Compound; System; Functional; Remark; log k (base 10, s⁻¹), 400 °C; log k (base 10, s⁻¹), 600 °C; log k (base 10, s⁻¹), 800 °C; log k (base 10, s⁻¹), 1000 °C
Ge-monolayer-covered Si(001)-(2×1), H-terminated except at the reaction site; "reaction SnH2* → Sn* + H2(g) (elimination from an adsorbed fragment; the group's H leaves with one of its own H atoms) bridging neighbouring atoms of two dimers in one row (Ge and Ge), in-plane supercell area 2.36 nm²"; transition-state theory on RPBE//r2SCAN+rVV10; not checked against measurements; 2.8; 5.2; 6.8; 7.9